{"compound": "ZrCu₄Al", "space_group": "F-43m, no. 216", "method": "r2SCAN+SOC", "density of states within about 0.4 eV of the Fermi level [states/eV per atom]": 0.536}
{"compound": "ordered Hf₀.₅Ti₀.₅Te", "space_group": "P-62m, no. 189", "method": "GGA-PBEsol", "density of states within about 0.4 eV of the Fermi level [states/eV per atom]": 0.372, "energy of mixing from TiTe and HfTe in the P-6m2 structure [meV/atom]": 19.18}
{"compound": "MgLaSc₂Pd₄", "space_group": "R-3m, no. 166", "system": "Hf substituting for Sc, site fraction 1/8", "method": "r2SCAN+SOC", "density of states within about 0.4 eV of the Fermi level [states/eV per atom]": 0.615}
{"compound": "ZrTi3V8", "space_group": "P3m1", "method": "vdW-DF3-opt1", "density of states within about 0.4 eV of the Fermi level [states/eV per atom]": 1.762}
{"compound": "LaRhGa", "space_group": "P4/nmm, no. 129", "system": "Pb substituting for Ga, site fraction 1/8", "method": "HSE", "density of states within about 0.4 eV of the Fermi level [states/eV per atom]": 0.553}
{"compound": "ScCoSn4", "space_group": "Fmmm", "system": "neutral Sn vacancy (site 1 of 2), 24-atom cell", "method": "vdW-DF2", "density of states within about 0.4 eV of the Fermi level [states/eV per atom]": 0.614}
{"compound": "SrMgIrGe₂", "space_group": "I-4m2, no. 119", "system": "Sb substituting for Ge, site fraction 1/10", "method": "r2SCAN+SOC", "density of states within about 0.4 eV of the Fermi level [states/eV per atom]": 0.499}
{"compound": "LaCu₂GaGe", "space_group": "P4/nmm, no. 129", "system": "Al substituting for Ga, 12.5% Al substitution", "method": "LDA", "density of states within about 0.4 eV of the Fermi level [states/eV per atom]": 0.404}
{"compound": "Fe₆Co", "space_group": "R-3m, no. 166", "system": "neutral missing Fe atom (next to 8 Fe), 28 atoms per supercell", "method": "r²SCAN", "density of states within about 0.4 eV of the Fermi level [states/eV per atom]": 0.543, "spin polarisation near the Fermi level [%]": -45.76, "net spin moment of the cell [μB]": 67.04, "largest spin moment on one atom [μB]": 2.842}
{"compound": "ZrNi₄In", "space_group": "F-43m, no. 216", "method": "r2SCAN+rVV10", "density of states within about 0.4 eV of the Fermi level [states/eV per atom]": 0.791}
{"compound": "Zr4Ta2C5", "space_group": "C2/m", "system": "N substituting for C (site 2 of 3), 1 in 15", "method": "GGA-PBEsol", "density of states within about 0.4 eV of the Fermi level [states/eV per atom]": 0.291}
{"compound": "1T-NbTe₂", "system": "Bi substituting for Te, 5.56% Bi substitution", "method": "r²SCAN", "remark": "doubtful: the cells may differ in a second way, such as a distortion that only some of them made, so their differences needn't come from the stated change", "density of states within about 0.4 eV of the Fermi level [states/eV per atom]": 0.451}
{"compound": "Ca₃Pd₂Ag", "space_group": "P4/mmm, no. 123", "method": "r²SCAN", "density of states within about 0.4 eV of the Fermi level [states/eV per atom]": 0.382}
{"compound": "Ti₃VSi₂Ge₂", "space_group": "Pmmm, no. 47", "method": "HSE", "density of states within about 0.4 eV of the Fermi level [states/eV per atom]": 0.401}
{"compound": "Hf5IrGa2", "space_group": "Fmmm", "system": "Sc substituting for Hf (6-fold site), 1 in 20", "method": "MS-B86bl", "density of states within about 0.4 eV of the Fermi level [states/eV per atom]": 0.989}
{"compound": "Fe14CoGe", "space_group": "Cmmm", "system": "neutral Fe vacancy (site 1 of 6), 32-atom cell", "method": "r²SCAN", "density of states within about 0.4 eV of the Fermi level [states/eV per atom]": 0.560, "spin polarisation near the Fermi level [%]": -41.75, "net spin moment of the cell [μB]": 75.04, "largest spin moment on one atom [μB]": 2.963}
{"compound": "SrMgPt₂Sn", "space_group": "I-4m2, no. 119", "system": "neutral missing Pt atom, 25 atoms per supercell", "method": "rev-vdW-DF2", "density of states within about 0.4 eV of the Fermi level [states/eV per atom]": 0.494}
{"compound": "Ti₂WIn", "space_group": "P4/mmm, no. 123", "system": "neutral antisite Ti on the In sublattice, 32 atoms per supercell", "method": "GGA-PBEsol", "density of states within about 0.4 eV of the Fermi level [states/eV per atom]": 0.818}
{"compound": "ordered Hf₂Sb₀.₇₅As₀.₂₅", "space_group": "Amm2, no. 38", "method": "GGA-PBEsol", "density of states within about 0.4 eV of the Fermi level [states/eV per atom]": 0.608, "energy of mixing from Hf2As and Hf2Sb in the I4/mmm structure [meV/atom]": 19.76}
{"compound": "HfNb₅B₄", "space_group": "P4/m, no. 83", "method": "HISS", "density of states within about 0.4 eV of the Fermi level [states/eV per atom]": 0.316, "energy of mixing from Nb3B2 and Hf3B2 in the P4/mbm structure [meV/atom]": 26.99}
{"compound": "Ru₇Ir₅", "space_group": "P3m1, no. 156", "system": "Ni substituting for Ru (site 3 of 7), 4.76% Ni substitution", "method": "r²SCAN", "density of states within about 0.4 eV of the Fermi level [states/eV per atom]": 0.871}
{"compound": "Ti₄C₃Sb", "space_group": "P6₃/mmc, no. 194", "method": "LDA", "density of states within about 0.4 eV of the Fermi level [states/eV per atom]": 0.429}
{"compound": "MnCo₃Se₄", "space_group": "P-43m, no. 215", "method": "r²SCAN", "density of states within about 0.4 eV of the Fermi level [states/eV per atom]": 0.823, "spin polarisation near the Fermi level [%]": 18.97, "largest spin moment on one atom [μB]": 2.605}
{"compound": "Ag₉Al₂Sn", "space_group": "P4/mmm, no. 123", "system": "neutral missing Ag atom (site 3 of 4), 24 atoms per supercell", "method": "HSE", "density of states within about 0.4 eV of the Fermi level [states/eV per atom]": 0.279}